Q: What does r2SCAN+U give for CaV2O4 (P1)?
A: The nearest neighbours (V–O) is 1.93 Å and the nearest neighbours (Ca–O) is 2.16 Å.

Q: What does r2SCAN+rVV10 give for Lu2CBr2 (R-3m)?
A: The energy above hull is 0.0 meV/atom, the cohesive energy is 5.52 eV/atom and the density is 7.90 g/cm³.

Task: estimate the r²SCAN result for ScAg4Zn5 (P4/mmm).
Answer: shear modulus 33.2 GPa, Young's modulus 89.7 GPa, Poisson ratio 0.35, density 8.30 g/cm³, hydrostatic bulk modulus 100 GPa and universal anisotropy index 4.0

Q: What does r²SCAN give for ScIrSi (Pnma)?
A: The elastic constant (C11) is 272 GPa, the elastic constant (C12) is 89.2 GPa, the elastic constant (C13) is 139 GPa, the elastic constant (C22) is 306 GPa, the elastic constant (C23) is 154 GPa and the elastic constant (C33) is 299 GPa.

Q: What does r2SCAN+rVV10 give for SrLa2Te3 (Immm)?
A: The permittivity at 633 nm (ε1) is 0.89 and the permittivity at 633 nm (ε2) is 2.9.

Q: What does r2SCAN+rVV10 give for MgSnGeCl6 (P42nm)?
A: The mean Bader charge (Mg) is 1.74 e, the mean Bader charge (Sn) is 1.38 e, the mean Bader charge (Ge) is 1.22 e and the mean Bader charge (Cl) is -0.72 e.

Q: What does r2SCAN+rVV10 give for Rb2NpPuBr8 (P-1)?
A: The electron mass (along c) is 32 m_e.

Q: What does r2SCAN+U+rVV10 give for CsNa2WBr8 (P-1)?
A: The effective density of valence states at 300 K is 1.9e+20 per cm³, the distance to the next valence band of its spin is 0.10 eV and the distance to the valence top of the other spin is 0.02 eV.

Task: estimate the r2SCAN+rVV10 shifted to the HSE06 gap result for NaPbAuS2 (P2/c).
Answer: refractive index at long wavelengths 2.64, electronic permittivity 6.96, refractive index at 589 nm 2.88, birefringence at long wavelengths 0.172, birefringence at 589 nm 0.178 and onset of direct absorption at 1 per μm 2.65 eV

Task: estimate the r²SCAN result for K3CuO2 (P4_12_12).
Answer: nearest neighbours (Cu–O) 1.79 Å and nearest neighbours (K–O) 2.62 Å

Q: What does r²SCAN give for SrRh3Ga2 (P6/mmm)?
A: The permittivity at 633 nm (ε1) is -5.3 and the permittivity at 633 nm (ε2) is 13.

Task: estimate the r2SCAN+rVV10 result for C16H16ClNO3 (P2_1).
Answer: hole mass (at 23° from the normal to the bc plane) 2.7 m_e, hole mass (along b) 11 m_e and hole mass (at 3° from [10−1]) 44 m_e

Q: What does r²SCAN give for CrFeNi6 (P4/mmm)?
A: The volume is 11.0 Å³/atom.

Task: estimate the r2SCAN+U result for hexagonal YbMnO3 (P6_3cm).
Answer: mean Bader charge (Yb) 2.17 e, mean Bader charge (Mn) 1.79 e and mean Bader charge (O) -1.32 e

Task: estimate the r2SCAN+rVV10 shifted to the HSE06 gap result for Ba3BiAs (P2_1/c).
Answer: refractive index at 589 nm (along b) 3.39, refractive index at 589 nm (at 31° from a) 3.47 and refractive index at 589 nm (at 21° from c) 3.47

Task: estimate the r²SCAN result for CuCrRuO6 (P-31c).
Answer: magnetic moment 0.00 μB/atom